Simulation summary

crystal	system	theory	remark	lowest-formation-energy charge state with the Fermi level at the valence band edge of 4H-SiC [e]	thermodynamically stable charge state with the Fermi level at the 4H-SiC CBM [e]
Si vacancy near the interface of nitrided SiO₂ on the polar faces of 4H-SiC	nitrided SiO₂/4H-SiC interface 1 (Si face, (0001)), 3.2 Å into the 4H-SiC	TASK	one site in one model; shallow levels aren't counted; the defect moves or rebonds away from this site; its rebonding leaves an atom further out short of a bond	2	-4